Compound, Functional, Remark, "log10 k∞ (s⁻¹), upper bound, 200 °C", "log10 k∞ (s⁻¹), upper bound, 300 °C", "log10 k∞ (s⁻¹), upper bound, 400 °C"
gas-phase reaction LaCp3(SMe2) → LaCp3 + Me2S, a collision-limit estimate on PBE0-D3(BJ), not checked against measurements, 10.5, 11.9, 12.8
the gas-phase reaction SbCl2(OEt) → SbCl2 + OEt, a collision-limit estimate on ωB97M(2)//PBE0-D3(BJ), not checked against measurements, -14.9, -8.9, -4.6